Calculated properties

| Crystal | Space group | Case | Method | Valence band maximum below the vacuum level [eV] |
|---|---|---|---|---|
| RbNaS | P4/nmm | (001) surface | r2SCAN | 2.92 |
| BaAl2H8 (barium tetrahydroaluminate) | #166 | (10-11)-oriented surface | r2SCAN | 6.95 |